Simulation summary

Compound  Space group  System  Method  Remark  Result
the transition state of the gas-phase protolysis Mo(OH)Cl4 + H2O → Mo(OH)2Cl3 + HCl  -  doublet path  ωB97X-D3(BJ)  -  imaginary frequency magnitude 579 cm⁻¹; Hirshfeld charge of the first reactant fragment 0.00 e; summed atomic spin populations Σρ_spin of the reactant 1 fragment 1.00
rhombohedral LAO  R-3c  Ti at an interstitial site, at the chemical-potential limit giving the lowest formation energy, Δμ(Ti) = -0.29 eV (elemental reference)  r²SCAN with HSE06 band edges  a lower state may be missing; the defect may not keep this charge in a larger cell; not checked against measurements  charge-state -2 formation energy (EF at the VB maximum) 19.22 eV
W-decorated Σ5(001) twist GB in fcc-Rh  -  sitting substitutionally on Rh positions, solute excess counted as 1.38 solute atoms per nm²  LAK + Landauer transport  the same calculation in r2SCAN missed its lab check on pure metals' clean boundaries; may not be converged  solute-induced increase in specific grain boundary resistance 0.039 fΩ m²; specific resistance 0.414 fΩ m²; average probability of electron reflection 49.9 %; conductance per area from the Landauer formula 1.203 ×10¹⁵ S/m²
gas-phase ion-pair formation e⁻ + Pt(CO)3(NMe3) → Pt(CO)3⁻ + NMe3⁺ + e⁻  -  -  PBE0-D3(BJ)//ωB97X-D3(BJ)  not checked against measurements  reaction threshold energy from thermochemistry at 0 K 6.55 eV
hydroxylated (1-102) surface of α-Al2O3 at OH coverages of 4.1 nm⁻² (terminal) and 4.1 nm⁻² (bridging)  -  band of the bend of OH bonded to Al (the lower in wavenumber of 2 such; one mode per cell) at the reacting site after the step O-H* + HfCl4 → O-HfCl3* + HCl, cell area 1.2 nm²  rev-vdW-DF2  not checked against measurements; the product may have lower forms  IR intensity per cell from the dynamic dipole normal to the surface 2.0 km/mol
a shorted capacitor of wurtzite ZnO (0001) between IrAl(110) electrodes  -  8 cation planes thick, CsCl-type IrAl strained to fit the film, abrupt single-domain model, at the interface that the polarization points away from  r²SCAN+rVV10  not checked against measurements; the electrode is strained by up to 6.5%; an electrode reconstructed  areal density of O(film)–Al(electrode) contacts 11.1 per nm²; length of the shortest contact between oxygen in the film and aluminum in the electrode 1.87 angstrom; mean interfacial bond length between film O and electrode Al 1.91 angstrom; areal density of Zn(film)–Al(electrode) contacts 2.2 per nm²; length of the shortest contact between zinc in the film and aluminum in the electrode 2.70 angstrom; mean interfacial bond length between film Zn and electrode Al 2.70 angstrom
amorphous oxide of Ga and Zn in the atomic ratio 1:2  -  Zn atom (bonded to 4 O at 1.89 to 2.12 Å), defect-free, melt-quenched sample 7  HSE06 on r²SCAN geometries  such values missed their lab check; a learned potential made the glass  ⁶⁷Zn quadrupole coupling constant (C_Q) 21.5 MHz
TiSi2 (titanium disilicide)  Cmcm  suspended (110)-oriented film, 0.8 nm in thickness,, atomic layers: 14, termination: Si on both faces, as-cut spacing to next Si layer: 0.40 Å  r²SCAN  -  density of states at the Fermi level 0.554 states/(eV atom)
pristine Co(0001)  -  surface Co atom (bonded to 9 Co, and to Al of the adsorbate; level with the adsorbate-free surface's top heavy atom; one of 3 alike) beside reacted AlMeCl2 (split into CH3Al (on Co) and 2 × Cl (on Co)), θ = 1.19 nm⁻²  r²SCAN on r²SCAN+rVV10 geometries  other products may be lower  ground-state Bader charge of Co -0.39 e; q_Bader(Co) with the core hole (hole charge included) -0.39 e; local spin magnetic moment on Co in the ground state 1.68 μB; local spin moment of Co in the presence of the core hole 0.39 μB
BCl3 adsorbed on bare rutile GeO2(110)  -  coverage 0.93 per nm², intact  r²SCAN+rVV10  at best metastable, as a reacted form is lower in r2SCAN+rVV10  Bader charge on the adsorbate (net, positive for electron loss) 0.09 e; E_vac(after adsorption) − E_vac(before adsorption) -0.67 eV
amorphous In-Ga-Zn oxide (In:Ga:Zn = 2:1:3)  -  Zn atom (bonded to 4 O at 1.87 to 2.04 Å) (the higher in coupling of 2 such), defect-free, quenched sample 7  HSE06 on r²SCAN geometries  such values missed their lab check; a learned potential made the glass  ⁶⁷Zn quadrupole coupling constant (C_Q) 20.8 MHz
bare monoclinic HfO2(001)  -  O atom (in C2H5O; bonded to C, and to 2 Hf of the surface) of reacted Si(OEt)4 (split into C6H15O3Si (on Hf and O) and C2H5O (on Hf)), coverage 0.95 per nm²  r²SCAN+rVV10  the surface is metastable, as it has a lower form; other products may be lower  d(O–C) 1.42 angstrom; shortest adsorbate–surface O–Hf distance 2.03 angstrom; longest O–Hf bond length to the surface 2.35 angstrom; vertical position with respect to the top non-H surface atom prior to adsorption 0.4 angstrom
a-In–Ga–Zn–O with cation ratio In:Ga:Zn = 2:3:1  -  O atom (bonded to 3 Ga; 2.57 Å from the defect) at an O vacancy holding one H (charge +1; as H on metal; the missing O was bonded to 1 In, 2 Ga and 1 Zn; nearest metals Ga at 2.0 Å, Zn at 2.1 Å, In at 2.3 Å, Ga at 2.4 Å and Ga at 3.4 Å)  LAK on r²SCAN geometries  such values missed their lab check; a learned potential made the glass; includes a lasting rearrangement of the glass  ¹⁷O quadrupolar coupling constant C_Q 5.49 MHz
amorphous oxide of Ga and Zn in the atomic ratio 5:1  -  O atom (neighbours Ga at 1.81 Å (which has 4 O), Ga at 1.82 Å (4 O), Zn at 2.07 Å (4 O); 3.41 Å from the defect) at an O vacancy (charge 0; the missing O was bonded to 2 Ga and 1 Zn; nearest metals Ga at 1.2 Å, Ga at 1.6 Å, Zn at 2.5 Å, Ga at 3.1 Å and Ga at 3.3 Å), broadened by 1 eV, energy scale aligned to the experimental peak of ZnO  r²SCAN with a full core hole  not checked against measurements; a learned potential made the glass  height of the only peak in the O K-edge absorption cross-section 1.13 Mb
shorted MIM structure of (001)-oriented P4mm PbZr0.5Ti0.5O3 with (101)-oriented, oxygen-terminated RuO2 plates  -  11 cation planes thick, ending in (Zr,Ti)O2, ordered alloy, rutile RuO2 strained to fit the film, abrupt single-domain model  PBEsol with a finer k-mesh on r²SCAN+rVV10 geometries  the same calculation in HSE06 missed its lab check; the electrode is strained by up to 5.5%; an electrode reconstructed; sensitive to spin  electron Schottky barrier height with polarization pointing away from the interface 1.94 eV; electron Schottky barrier height with polarization pointing toward the interface 0.89 eV; hole barrier height for polarization directed away from the interface 0.49 eV; hole SBH at the interface on the head side of the polarization vector 1.53 eV
solid FePb2(hfac)6  -  molecular crystal, sp. gr. P-1, primitive cell with 1 formula unit, fully ordered model (real crystal disordered)  r²SCAN-D4//rev-vdW-DF2  the same calculation in rev-vdW-DF2 missed its lab check on differences between like compounds; melting and decomposition are ignored; this method overstates metal-organics' vapor pressures, on average over tenfold; a very soft mode may overstate the entropy and pressure  common logarithm of the equilibrium vapor pressure in Pa at 25 °C -11.9; common logarithm of the equilibrium vapor pressure in Pa at 175 °C -0.2; common logarithm of the equilibrium vapor pressure in Pa at 225 °C 2.1; common logarithm of the equilibrium vapor pressure in Pa at 275 °C 3.9; T_subl at p_sat = 1 Torr 499 K
uncoated AlN(10-10) substrate  -  ordered monolayer of the phosphonic acid C7H9O3P (R-PO(OH)2 → RPO3H* + H*, R = benzyl, H* on a surface anion)  BEEF-vdW on rev-vdW-DF2 geometries  this kind of calculation missed its lab check; at one density or more, protons moved, so the layer isn't quite the equation's product; at one density or more, the molecules pull a cation off the surface, and may etch it  surface coverage that minimizes the energy per molecule (out of 2.59, 3.24 and 4.32) 3.24 molecules/nm²
α-In2Se3-type Ga2S3 monolayer  -  at +4% biaxial strain, in a form with both metals fourfold, on the polar form's lattice  LDA  not checked against measurements  relative energy with respect to the polar structure 76.74 meV per 5-atom cell
adlayer of Cp on Al/Cu-terminated η2-CuAl(001) (axes b < c < a)  -  surface cell area 1.23 nm²  optB88-vdW//rev-vdW-DF2  not checked against measurements  integral formation energy per adsorbate at 5.7 nm⁻², CH4(g)/H2(g) references 5.80 eV
the aqueous oxidation of the Si-H bond of Si(OH)3-H by peracetic acid with HF  -  3 further explicit waters, etchant at 1 mol/L, its parts already together, multistep oxidation  ωB97M-V/SMD//B3LYP-D4  this method missed its lab check  ΔG‡ at 25 °C (maximum rise in G from the reactants or any prior minimum) 103.3 kJ mol⁻¹; log10 of the per-bond transition state theory rate in s⁻¹ at 25 °C with 1 M preformed etchant complex -5.3
aqueous equilibrium [Bi(SO4)(H2O)6]⁺ + SO4²⁻ ⇌ [Bi(SO4)2(H2O)6]⁻  -  ligand, in any protonation state: sulfate  LC-ωPBE-D3(BJ)/SMD//B3LYP-D4 with no outer waters  the same calculation in ωB97M-V/SMD missed its lab check; the method's mean absolute error on like measurements is 10.4 log units  log K for binding at 25 °C 8.9
wurtzite-type ZnO with sodium substituted on 25% and boron on 25% of the cation sites  -  σ = 0, single SQS configuration, Zn24Na12B12O48  LDA  not checked against measurements  unit-cell dimension a 3.139 angstrom; c lattice parameter 5.080 angstrom
Aurivillius-phase SBT  Cmc21  B at an interstitial site  DD-RSH-CAM  a lower state may be missing; a further charge may be stable; this method missed its lab check  q_max (stable charge states) 3 e; lowest stable net charge 0.00 e
the gas-phase dissociative ionization e⁻ + PtHMe(cod) → PtHMe⁺ + cod + 2 e⁻  -  cod: 1,5-cyclooctadiene  ωB97M-V//ωB97X-D3(BJ)  not checked against measurements  reaction threshold energy from thermochemistry at 0 K 11.22 eV
GaN (gallium(III) nitride)  -  defect pair of Mn on the Ga site and S on the N site, ground-state structure at each charge state q  r²SCAN  the pair may not be bound; not checked against measurements  ΔV_rel (q = +2, EF = EV) 12.5 Å3; trace of the relaxation volume tensor for q = +2, EF at the CBM 23.9 Å3; change in formation energy per unit tensile biaxial strain in the (001) plane for charge state +2 with the Fermi level at the valence band maximum -346 meV/%; dE_f/dε for uniaxial stress ∥ [100] (ε > 0 in tension, q = +2, EF = E_VBM, min. over orientations) -139 meV/%; max. dE_f/dε over orientations (uniaxial stress ∥ [100], tensile ε > 0, q = +2, EF = E_VBM) -74 meV/%
amorphous oxide of In and Zn in the atomic ratio 1:3  -  O atom (neighbours Zn at 1.96 Å (which has 4 O), Zn at 2.02 Å (3 O), Zn at 2.09 Å (4 O), In at 2.23 Å (6 O); 2.58 Å from the defect) at interstitial H (charge -1; as H on metal; nearest metals Zn at 1.6 Å, Zn at 1.7 Å, Zn at 2.7 Å, In at 2.9 Å and Zn at 3.2 Å)  r²SCAN  such values missed their lab check; a learned potential made the glass; usually not the lowest form at this charge; includes a lasting rearrangement of the glass  ¹⁷O quadrupolar coupling constant C_Q 2.58 MHz; electric field gradient asymmetry parameter 0.54
the reaction Al(dmap)I2* → Al(dmap)I* + I* on Al/Ni-terminated NiAl(110)  -  dmap: 1-dimethylamino-2-propoxide  harmonic transition-state theory on r²SCAN+rVV10//rev-vdW-DF2  the same calculation in rev-vdW-DF2 missed its lab check on barriers; the barrier may be too low, as DFT didn't follow the whole path  log10 kb (s⁻¹ per site, unit coverages) at 300 °C 5.3
clean β-Ga2O3(010) surface  -  F atom (in F5W; bonded to W; F-W 1.87 Å; one of 2 alike) of reacted WF6 (split into F5W (on Ga and O) and F (on Ga)), θ = 0.73 nm⁻²  PBEsol ΔSCF on r²SCAN+rVV10 geometries  not checked against measurements; the surface is metastable, as it has a lower form; other products may be lower  F 1s core-electron binding energy shift (ΔCEBE) relative to F bound to W in an isolated WF6 molecule -2.29 eV
a-In–Ga–Zn–O with cation ratio In:Ga:Zn = 1:4:1  -  Ga atom (bonded to 5 O; 3.13 Å from the defect) at an O vacancy (charge +2; the missing O was bonded to 1 In, 1 Ga and 1 Zn; nearest metals Ga at 2.0 Å, Zn at 2.3 Å, In at 2.8 Å, Ga at 3.1 Å and Zn at 3.1 Å)  LAK on r²SCAN geometries  such values missed their lab check; a learned potential made the glass; includes a lasting rearrangement of the glass  ⁷¹Ga quadrupolar coupling constant C_Q 16.4 MHz
monoclinic zirconium dioxide  -  defect pair of La on the Zr site and Si on the Zr site, spin-1/2 center with charge 0 and roughly C1 symmetry  DD-PBE0 on HSE06 geometries  a lower, rearranged state exists  sum of La atomic spin populations 0.01 electrons; sum of O atomic spin populations 1.02 electrons; sum of Si atomic spin populations 0.00 electrons; sum of Zr atomic spin populations -0.02 electrons
antiferrodistortive STO  -  Pd on the Ti site, total spin moment of 0 μB in the 0 charge state and 1 μB in the -1 charge state  r²SCAN  depends on the cell's size; may include a distortion of the host itself; this method missed its lab check  E(0/−) - E_VBM 1.78 eV; E_CBM - E(0/−) 0.52 eV
HfO2:Sn (Pca2₁, Sn on 6.25% of cation sites)  -  (111) film, +2% biaxial strain, Hf30Sn2O64 SQS cell, homogeneous polarization switching with polar and spacer layers interchanged  r²SCAN  not checked against measurements  energy barrier to polarisation reversal, ΔEb 23.1 meV per formula unit; E_reversed − E_initial (dopants fixed in place) 0.0 meV per formula unit; ½ΔP on switching, c-axis component 41.7 μC/cm²